DFT results

| Crystal | System | Functional | Remark | Isotropic ⁷⁷Se hyperfine coupling a [MHz] | Axial ⁷⁷Se hyperfine coupling b (A∥ = a + 2b) [MHz] |
|---|---|---|---|---|---|
| zinc-blende gallium(III) arsenide | Se_As–V_Ga pair, charge 0, spin 1, about Cs symmetry, nucleus: Se with 3 Ga at 2.47 to 2.48 Å, part of the defect, 3.89 Å from the atom with the most spin | DFT-HSE06 | the ground state is unsure; rough, as it's sensitive to the k-mesh; the isotropic part lacks core polarization; in a test radical the isotropic part was over 25% off the all-electron value | -5.14 | 1.67 |